RPBE on r²SCAN+rVV10 geometries run on short-circuited RuAl(110)/Hf₀.₅Zr₀.₅O₂(001)/RuAl(110) capacitor with a ferroelectric Pca2_1 film, 8 ML (cation planes), ordered, CsCl-type RuAl strained in-plane to the film, sharp interfaces, single domain, cubic-fluorite reference for P, 1/2 extra O per terminal cation at the top interface, P away from the top interface (remark: not checked against measurements) finished: shift of the top interface's electron barrier from the stoichiometric interface's = 0.02 eV